First-principles data

[r2SCAN] asymmetric coincidence boundary in fcc Cu (Σ27, 35.4°, (1 -4 1)∥(-11 -4 5)) with an O interstitial, number 83 of 91 candidate sites, most stable first, ranked by a machine-learned force field, solute areal density 1.23 nm⁻² (remark: not checked against measurements): segregation energy E_seg, referenced to the lowest-energy site in bulk Cu (negative means segregation is favorable) = -0.26 eV